[r2SCAN with HSE06 band edges] orthorhombic BaAl4O7 [Pnma], C_{O}, Wyckoff position 8d at (0.19, 0.53, 0.15), chemical potential limit that minimizes the defect formation energy: energy of formation for net charge +4 with the electron chemical potential at the VBM = -7.06 eV, energy of formation for net charge +3 with the electron chemical potential at the VBM = -4.20 eV, energy of formation for net charge +2 with the electron chemical potential at the VBM = -1.27 eV, energy of formation for net charge +1 with the electron chemical potential at the VBM = 1.69 eV, energy of formation for net charge -1 with the electron chemical potential at the VBM = 7.11 eV, energy of formation for net charge -2 with the electron chemical potential at the VBM = 11.33 eV
[r2SCAN+rVV10 with HSE06 band edges] monoclinic SnSiSe3 [P21/c], F_{Se}, Wyck. 4e, frac. coords 0.51 0.72 0.81, defect's lowest-energy growth limit: energy of formation for net charge +1 with the electron chemical potential at the VBM = 0.06 eV, energy of formation for net charge -1 with the electron chemical potential at the VBM = 2.15 eV
[r2SCAN with HSE06 band edges] AgBiS2 [R-3m], Sr on Ag's site, in the growth that favours it most (remark: further charges may be stable): energy of formation for net charge +1 with the electron chemical potential at the VBM = -0.10 eV, energy of formation for net charge 0 with the electron chemical potential at the VBM = 1.00 eV
[r2SCAN+rVV10 with HSE06 band edges] monoclinic AgCuGa2Te2Se2 [C2], F_{Te}, growth conditions giving the lowest defect formation energy: energy of formation for net charge +1 with the electron chemical potential at the VBM = 1.28 eV, energy of formation for net charge 0 with the electron chemical potential at the VBM = 2.15 eV, energy of formation for net charge -1 with the electron chemical potential at the VBM = 2.24 eV
[r2SCAN with HSE06 band edges] tetragonal AgZn2GaO4 [I-42m], Li_{Zn}, host decomposition products as atomic reservoirs: energy of formation for net charge 0 with the electron chemical potential at the VBM = 0.60 eV, energy of formation for net charge -1 with the electron chemical potential at the VBM = 1.69 eV
[r2SCAN+rVV10 with HSE06 band edges] Bi6TeO12 [R-3], interstitial O, in the growth that favours it most (remark: further charges may be stable): energy of formation for net charge +2 with the electron chemical potential at the VBM = 1.04 eV, energy of formation for net charge +1 with the electron chemical potential at the VBM = 1.70 eV, energy of formation for net charge 0 with the electron chemical potential at the VBM = 1.88 eV, energy of formation for net charge -2 with the electron chemical potential at the VBM = 3.89 eV
[r2SCAN with HSE06 band edges] CuAlSeS [I212121], N on Se's site, in the growth that favours it most (remark: further charges may be stable): energy of formation for net charge 0 with the electron chemical potential at the VBM = 2.22 eV, energy of formation for net charge -1 with the electron chemical potential at the VBM = 2.81 eV
[r2SCAN with HSE06 band edges] monoclinic CuBeGaSe3 [Cm], H_{i}, growth conditions giving the lowest defect formation energy: energy of formation for net charge +1 with the electron chemical potential at the VBM = 1.49 eV, energy of formation for net charge -1 with the electron chemical potential at the VBM = 2.76 eV